Computed values

Mo(N(CH3)2)4 adsorbed on Si-terminated tetragonal MoSi2(112) precovered with 4.8 H per nm², surface cell area 1.65 nm² by rev-vdW-DF2 (remark: this method missed its lab check on clean surfaces) -> adsorption energy (negative if bound) -3.20 eV
SF6 adsorbed on bare monoclinic HfO2(001), coverage 0.95 per nm², intact by RPBE-D3//r2SCAN+rVV10 (remark: not checked against measurements; the surface is metastable, as it has a lower form) -> adsorption energy (negative if bound) -0.09 eV
Si3H8 adsorbed on Si-terminated PtSi(011) (axes b < a < c) precovered with 6.3 Cl per nm², 1.58 nm² cell by RPBE//rev-vdW-DF2 (remark: the same calculation in rev-vdW-DF2 missed its lab check on clean surfaces) -> adsorption energy (negative if bound) 0.33 eV, change in adsorption energy from the clean surface (positive if weaker) 0.03 eV
(CH3)2NNH2 adsorbed on Ru(0001) precovered with 1.3 cod per nm², 1.59 nm² cell, cod: 1,5-cyclooctadiene by rev-vdW-DF2 (remark: this method missed its lab check on clean surfaces) -> adsorption energy (negative if bound) -1.42 eV
CF₂* on bixbyite In₂O₃(111) fluorinated to 10.1 F per nm², not dissociated, surface concentration 0.56E14 cm-2 by r2SCAN+rVV10 (remark: not checked against measurements; electrons probably enter the slab's conduction band, so it's sensitive to the cell and method; a lower structure may have been missed; one of several forms of this termination) -> adsorption energy (negative if bound) -1.81 eV
W(CO)6 adsorbed on fluorinated bixbyite Y2O3(111), with 3.1 bridging F per nm², coverage 0.52 per nm², intact by rev-vdW-DF2//r2SCAN+rVV10 (remark: not checked against measurements) -> adsorption energy (negative if bound) -0.87 eV
Ir(Me-amd)(CO)2 adsorbed on Ir(111) precovered with 11.2 Al per nm², 1.61 nm² cell, Me-amd: N,N'-dimethylacetamidinate by rev-vdW-DF2 (remark: this method missed its lab check on clean surfaces; the surface itself rearranges; an adsorbed state may be short-lived; the search may have missed a lower arrangement of the layer) -> adsorption energy (negative if bound) -4.07 eV
NO on Cl/Mo(110) at an Cl precoverage of 8.9 atoms/nm², surface cell area 1.12 nm² by r2SCAN+rVV10//rev-vdW-DF2 (remark: the same calculation in rev-vdW-DF2 missed its lab check on clean surfaces) -> adsorption energy (negative if bound) -2.45 eV, change in adsorption energy from the clean surface (positive if weaker) 1.51 eV
SiH₂Cl₂ precursor or reactant on an unpassivated monoclinic ZrO₂(001) surface, not dissociated, surface concentration 0.93E14 cm-2 by r2SCAN+rVV10 (remark: not checked against measurements; the surface is metastable, as it has a lower form; at best metastable, as a reacted form is lower in r2SCAN+rVV10; a bond of the surface opens) -> adsorption energy (negative if bound) -2.32 eV
Zr(NMe2)4 adsorbed on bare GaN(10-10), not dissociated, surface concentration 0.55E14 cm-2 by HSE06-D3//r2SCAN+rVV10 (remark: not checked against measurements; partly dissociated, with a bond stretched by over 18%) -> adsorption energy (negative if bound) -5.09 eV
Mo(CO)₆ adsorbate on a substrate-free WS₂ monolayer, not dissociated, surface concentration 0.72E14 cm-2 by ωB97M-V//r2SCAN+rVV10 (remark: not checked against measurements) -> adsorption energy (negative if bound) -0.45 eV
Sn(NMe2)4 adsorbed on fluorinated rutile TiO2(110), with 5.2 terminal F and 5.2 bridging F per nm², not dissociated, surface concentration 0.87E14 cm-2 by r2SCAN+rVV10 (remark: not checked against measurements; the gap nearly closes, so it's sensitive to the cell and method; depends on the slab's thickness; the surface is metastable, as it has a lower form) -> adsorption energy (negative if bound) -1.72 eV
CF adsorbed on Si(100)-(2×1), with one OH and one H on each dimer, and every OH on the same side of the row, coverage 0.85 per nm², intact by rev-vdW-DF2//r2SCAN+rVV10 (remark: not checked against measurements; the surface is metastable, as it has a lower form; at best metastable, as a reacted form is lower in r2SCAN+rVV10) -> adsorption energy (negative if bound) -1.25 eV
CH₃ adsorbed on the CH₂CHCH₂-precovered Si-terminated NiSi₂(111) surface (5.2 CH₂CHCH₂/nm²), surface cell area 1.15 nm² by RPBE//rev-vdW-DF2 (remark: the same calculation in rev-vdW-DF2 missed its lab check on clean surfaces; the surface itself rearranges; the layer has a lower arrangement that the search missed; the search may have missed a lower arrangement of the layer) -> adsorption energy (negative if bound) -1.67 eV, change in adsorption energy from the clean surface (positive if weaker) 0.62 eV
adsorbed SiH₄ on Me-amd-precovered (2.5 nm⁻²) Rh(111), 1.57 nm² cell, Me-amd: N,N'-dimethylacetamidinate by RPBE//rev-vdW-DF2 (remark: the same calculation in rev-vdW-DF2 missed its lab check on clean surfaces; it may split as it lands) -> adsorption energy (negative if bound) 0.07 eV
WF₆ on fluorinated α-Al₂O₃(0001), terminal F density 5.1 nm⁻², bridging F density 5.1 nm⁻², not dissociated, surface concentration 0.73E14 cm-2 by RPBE-D3//r2SCAN+rVV10 (remark: not checked against measurements) -> adsorption energy (negative if bound) -0.10 eV
SiH3N(CH3)2 adsorbed on Si-terminated CoSi2(111) precovered with 5.4 Co per nm², 1.12 nm² cell by RPBE//rev-vdW-DF2 (remark: the same calculation in rev-vdW-DF2 missed its lab check on clean surfaces; an adsorbed state may be short-lived; it may split as it lands) -> adsorption energy (negative if bound) -1.69 eV
SiH2I2 adsorbed on Ge(100)-(2×1), with one OH and one H on each dimer, and every OH on the same side of the row, coverage 0.78 per nm², intact by HSE06-D3//r2SCAN+rVV10 (remark: not checked against measurements; at best metastable, as a reacted form is lower in r2SCAN+rVV10) -> adsorption energy (negative if bound) -0.85 eV
Al(CH₃)₂Cl adsorbed on the Al/Ni-terminated (110) surface of NiAl precovered with 2.4 dmap per nm², 1.64 nm² cell, dmap: 1-dimethylamino-2-propoxide by optB88-vdW//rev-vdW-DF2 (remark: the same calculation in rev-vdW-DF2 missed its lab check on clean surfaces; the layer has a lower arrangement that the search missed) -> adsorption energy (negative if bound) -0.79 eV
SiH₃Cl adsorbed on a silicon-terminated TaSi₂(101̄2) slab precovered with 15.7 fluorine atoms per nm², surface cell area 1.53 nm² by optB88-vdW//rev-vdW-DF2 (remark: the same calculation in rev-vdW-DF2 missed its lab check on clean surfaces; the surface itself rearranges; the layer rearranges into a lower form than its reference; an adsorbed state may be short-lived; it may split as it lands; the layer has a lower arrangement that the search missed; the search may have missed a lower arrangement of the layer; may include a further rebuilding of the surface) -> adsorption energy (negative if bound) -0.51 eV
ZrCl₄ adsorbate on a substrate-free MoSe₂ monolayer, not dissociated, surface concentration 0.66E14 cm-2 by rev-vdW-DF2//r2SCAN+rVV10 (remark: not checked against measurements) -> adsorption energy (negative if bound) -0.42 eV
SiH₃N(CH₃)₂ on Co/Si-terminated CoSi(100) with 4.3 preadsorbed PF₃ per nm², surface cell area 1.17 nm² by RPBE//rev-vdW-DF2 (remark: the same calculation in rev-vdW-DF2 missed its lab check on clean surfaces; an adsorbed state may be short-lived) -> adsorption energy (negative if bound) 0.06 eV
Al(CH3CH(CH2)CH3)3 adsorbed on Al-terminated RuAl(100) precovered with 11.2 F per nm², surface cell area 1.61 nm² by RPBE//rev-vdW-DF2 (remark: the same calculation in rev-vdW-DF2 missed its lab check on clean surfaces; the surface itself rearranges; an adsorbed state may be short-lived; only a state on top of the layer, and a chemisorbed one may have been missed; the search may have missed a lower arrangement of the layer) -> adsorption energy (negative if bound) 0.44 eV
CO/α-cristobalite SiO₂(101) with 4.9 NH₂ nm⁻², not dissociated, surface concentration 0.61E14 cm-2 by ωB97M-V//r2SCAN+rVV10 (remark: not checked against measurements; the surface is metastable, as it has a lower form; at best metastable, as a reacted form is lower in r2SCAN+rVV10) -> adsorption energy (negative if bound) -0.20 eV